Computed values

A nanosheet of Pt2Zr2SeS7 was studied in HSE06@PBE (remark: doubtful), where its ionization potential equals 6.67 eV.
Within WC, β-Si3N4(0001) (7.3-Å-thick slab) is found to have an ionization potential of 5.80 eV.
YTlS2(11-20) (R-3m, #166) (7.9-Å-thick slab) was studied in r2SCAN, where its ionization potential equals 4.96 eV.
Within r²SCAN+rVV10, a sheet of α-V2O5 (Pmmn) (2 layers) is found to have an ionization potential of 9.15 eV.